C6H6FeN3O2S in P-1 | r2SCAN+rVV10 | electron density of states mass 18 m_e | effective density of conduction states at 300 K 1.8e+21 per cm³ | distance to the next conduction band 0.53 eV | hole mass 7.1 m_e | hole density of states mass 6.1 m_e | effective density of valence states at 300 K 3.7e+20 per cm³